Simulation summary

Compound	Symmetry	System	Method	Result
CuBeSi	F-43m	spin-orbit: if heavy	r2SCAN	ω_log (r2SCAN, with any SOC correction) 16.9 meV; r2SCAN London penetration depth λ_L in the clean limit, including any SOC correction 32 nm; ξ_0 (clean limit, r2SCAN + any SOC correction) 248 nm; superconducting gap variation across the Fermi surface (r2SCAN, SOC-corrected where applicable) 24 %; λ⟨ω²⟩ (r2SCAN, with any SOC correction) 574 meV²
rhombohedral Li₂Zr₃N₄	R3̄m	spin-orbit: if heavy	r2SCAN	ω_log (r2SCAN, with any SOC correction) 24.8 meV; r2SCAN London penetration depth λ_L in the clean limit, including any SOC correction 67 nm; ξ_0 (clean limit, r2SCAN + any SOC correction) 20 nm; superconducting gap variation across the Fermi surface (r2SCAN, SOC-corrected where applicable) 48 %; λ⟨ω²⟩ (r2SCAN, with any SOC correction) 1260 meV²
tetragonal CaRh₂As₂	I4/mmm	spin-orbit: if heavy	r2SCAN	ω_log (r2SCAN, with any SOC correction) 8.8 meV; r2SCAN London penetration depth λ_L in the clean limit, including any SOC correction 103 nm; ξ_0 (clean limit, r2SCAN + any SOC correction) 73 nm; superconducting gap variation across the Fermi surface (r2SCAN, SOC-corrected where applicable) 72 %; λ⟨ω²⟩ (r2SCAN, with any SOC correction) 123 meV²
LiB	R-3m	spin-orbit: if heavy	r2SCAN	ω_log (r2SCAN, with any SOC correction) 28.1 meV; r2SCAN London penetration depth λ_L in the clean limit, including any SOC correction 58 nm; ξ_0 (clean limit, r2SCAN + any SOC correction) 79 nm; superconducting gap variation across the Fermi surface (r2SCAN, SOC-corrected where applicable) 194 %; λ⟨ω²⟩ (r2SCAN, with any SOC correction) 2444 meV²; thermodynamic critical field μ₀H_c(T = 0 K) 55 mT
rock-salt ZrN	Fm-3m	spin-orbit: if heavy	r2SCAN	ω_log (r2SCAN, with any SOC correction) 29.4 meV; clean-limit London penetration depth 30 nm; ξ_0 (clean limit, r2SCAN + any SOC correction) 56 nm; superconducting gap variation across the Fermi surface (r2SCAN, SOC-corrected where applicable) 46 %; λ⟨ω²⟩ (r2SCAN, with any SOC correction) 1221 meV²
hexagonal GaV₄N₃	P6₃/mmc	spin-orbit: if heavy	r2SCAN	ω_log (r2SCAN, with any SOC correction) 31.7 meV; r2SCAN London penetration depth λ_L in the clean limit, including any SOC correction 102 nm; ξ_0 (clean limit, r2SCAN + any SOC correction) 50 nm; superconducting gap variation across the Fermi surface (r2SCAN, SOC-corrected where applicable) 44 %; λ⟨ω²⟩ (r2SCAN, with any SOC correction) 903 meV²
hexagonal scandium monosulfide (ScS)	P6₃/mmc	spin-orbit: if heavy	r2SCAN	ω_log (r2SCAN, with any SOC correction) 24.5 meV; λ⟨ω²⟩ (r2SCAN, with any SOC correction) 240 meV²
tetragonal Ni₃PdCd₂Ga₂	P4/mmm	spin-orbit: if heavy	r2SCAN	ω_log (r2SCAN, with any SOC correction) 11.6 meV; λ⟨ω²⟩ (r2SCAN, with any SOC correction) 67 meV²